When CdMn2O4 (Imma) is calculated with PET-OMat-S (machine-learned potential), the lowest optical phonon at the zone centre (negative if imaginary) is 71.40 cm⁻¹.
We ran r²SCAN+D3(BJ) on C10H20N6NiO8S2 (P-1) (at 1 GPa) and found that its lowest optical phonon at the zone centre (negative if imaginary) is 73.24 cm⁻¹.